Within MACE-MPA-0+D3(BJ) (machine-learned potential), tetragonal AgBGeO4 (space group I-4) is found to have a shear modulus (Hill average) of 32.03 GPa, a Young's modulus (Hill average) of 87.93 GPa, an elastic constant C11 of 182.7 GPa, an elastic constant C12 of 84.23 GPa, an elastic constant C13 of 94.11 GPa and an elastic constant C33 of 135.6 GPa.
Within r²SCAN, orthorhombic chromium gallium nitride Cr3GaN (space group Cmcm) (in the Ti3GaN lattice) (remark: doubtful) is found to have a shear modulus (Hill average) of 71.98 GPa, a Young's modulus (Hill average) of 166.8 GPa, a Poisson's ratio (Hill average) of 0.158, a longitudinal speed of sound in a polycrystal of 5.492 km/s, a transverse speed of sound in a polycrystal of 3.499 km/s and an elastic Debye temperature of 480.4 K.
LiO2Cl (space group Cmcm) was studied in vdW-DF2, where its shear modulus (Hill average) equals 13.99 GPa, its Young's modulus (Hill average) equals 36.04 GPa, its Poisson's ratio (Hill average) equals 0.288, its longitudinal speed of sound in a polycrystal equals 4.740 km/s and its transverse speed of sound in a polycrystal equals 2.586 km/s.
Within MACE-MPA-0 (machine-learned potential), tetragonal Sr2Ag2MnO2Se2 (space group I4/mmm) is found to have a shear modulus (Hill average) of 28.79 GPa, a Young's modulus (Hill average) of 73.96 GPa, an elastic constant C11 of 107.8 GPa, an elastic constant C12 of 46.25 GPa, an elastic constant C13 of 33.15 GPa and an elastic constant C33 of 82.31 GPa.
MgIn4Sb4S (space group R3m) was studied in PET-OMat-S (machine-learned potential), where its shear modulus (Hill average) equals 16.05 GPa, its Young's modulus (Hill average) equals 42.17 GPa, its elastic constant C11 equals 63.34 GPa, its elastic constant C12 equals 28.43 GPa, its elastic constant C13 equals 20.72 GPa and its elastic constant C33 equals 73.00 GPa.
Within MACE-MPA-0 (machine-learned potential), monoclinic lead scandium niobate (space group C2/m) is found to have a shear modulus (Hill average) of 68.98 GPa, a Young's modulus (Hill average) of 179.8 GPa, a Poisson's ratio (Hill average) of 0.303, a longitudinal speed of sound in a polycrystal of 5.597 km/s, a transverse speed of sound in a polycrystal of 2.974 km/s and an elastic Debye temperature of 412.5 K.
tetragonal intermetallic FeNi6Cu (space group P4/mmm) was studied in PBEsol, where its shear modulus (Hill average) equals 102.6 GPa, its Young's modulus (Hill average) equals 266.4 GPa, its elastic constant C11 equals 300.9 GPa, its elastic constant C12 equals 180.9 GPa, its elastic constant C13 equals 179.3 GPa and its elastic constant C33 equals 301.3 GPa.
Within MACE-MPA-0 (machine-learned potential), monoclinic scandium tantalum iron germanide ScTaFeGe2 (space group C2/m) is found to have a shear modulus (Hill average) of 62.29 GPa, a Young's modulus (Hill average) of 165.4 GPa, a Poisson's ratio (Hill average) of 0.328, a longitudinal speed of sound in a polycrystal of 5.215 km/s, a transverse speed of sound in a polycrystal of 2.641 km/s and an elastic Debye temperature of 350.7 K.
NbWRuCu5 (space group Pmm2) was studied in MACE-MPA-0 (machine-learned potential), where its shear modulus (Hill average) equals 48.84 GPa, its Young's modulus (Hill average) equals 133.4 GPa, its Poisson's ratio (Hill average) equals 0.365, its longitudinal speed of sound in a polycrystal equals 4.674 km/s, its transverse speed of sound in a polycrystal equals 2.154 km/s and its elastic Debye temperature equals 301.8 K.
Within r²SCAN, trigonal MgTlO6I (space group P312) is found to have a shear modulus (Hill average) of 55.08 GPa, a Young's modulus (Hill average) of 145.1 GPa, an elastic constant C11 of 242.1 GPa, an elastic constant C12 of 105.4 GPa, an elastic constant C13 of 82.77 GPa and an elastic constant C33 of 180.8 GPa.
Within rigid-ion Morse (force field), SrBa4O5 (space group C2/m) is found to have a shear modulus (Hill average) of 30.97 GPa, a Young's modulus (Hill average) of 79.25 GPa, a Poisson's ratio (Hill average) of 0.279, a longitudinal speed of sound in a polycrystal of 4.122 km/s, a transverse speed of sound in a polycrystal of 2.281 km/s and an elastic Debye temperature of 278.8 K.
trigonal Ta10Si6C (space group P-31m) was studied in PET-OMat-S (machine-learned potential), where its shear modulus (Hill average) equals 116.5 GPa, its Young's modulus (Hill average) equals 294.8 GPa, its elastic constant C11 equals 386.6 GPa, its elastic constant C12 equals 140.2 GPa, its elastic constant C13 equals 127.2 GPa and its elastic constant C33 equals 330.7 GPa.
orthorhombic titanium vanadium tantalum silicide TiV2TaSi4 (space group Pmm2) was studied in PET-OMAD-S (machine-learned potential) (remark: doubtful: it relaxed to a cell whose proportions differ from the given one's by over 8%), where its shear modulus (Hill average) equals 70.67 GPa, its Young's modulus (Hill average) equals 185.7 GPa, its Poisson's ratio (Hill average) equals 0.314, its longitudinal speed of sound in a polycrystal equals 6.298 km/s, its transverse speed of sound in a polycrystal equals 3.279 km/s and its elastic Debye temperature equals 453.4 K.
Within PET-OMat-S (machine-learned potential), trigonal magnesium copper mercury phosphide Mg3Cu2Hg2P4 (space group P-3m1) is found to have a shear modulus (Hill average) of 14.48 GPa, a Young's modulus (Hill average) of 40.71 GPa, an elastic constant C11 of 112.3 GPa, an elastic constant C12 of 81.28 GPa, an elastic constant C13 of 49.08 GPa and an elastic constant C33 of 85.16 GPa.
trigonal hafnium ruthenium iodide HfRuI6 (space group P-31m) was studied in r2SCAN+rVV10, where its shear modulus (Hill average) equals 9.30 GPa, its Young's modulus (Hill average) equals 22.97 GPa, its elastic constant C11 equals 23.35 GPa, its elastic constant C12 equals 5.55 GPa and its elastic constant C13 equals 7.48 GPa.
Within rigid-ion Morse (force field), orthorhombic aluminum zirconium titanium oxide Al4ZrTiO10 (space group Amm2) is found to have a shear modulus (Hill average) of 80.25 GPa, a Young's modulus (Hill average) of 212.5 GPa, a Poisson's ratio (Hill average) of 0.324, a longitudinal speed of sound in a polycrystal of 8.830 km/s, a transverse speed of sound in a polycrystal of 4.506 km/s and an elastic Debye temperature of 682.4 K.